Calculated properties

Calculations on strontium hydroxyfluoride [Pnma, #62] with r2SCAN+rVV10 yield an energy of formation of -2.87 eV per atom.

Calculations on LiBaBr3 [P63/m] with HSEsol yield an energy of formation of -2.12 eV per atom.

Calculations on barium thiosilicate [Pnma, #62] with r2SCANh yield an energy of formation of -1.84 eV per atom.

With r2SCAN meta-GGA, we obtain for Cs₂LiFeC₆N₆ [Fm3̄m, #225] an energy of formation of -0.20 eV per atom.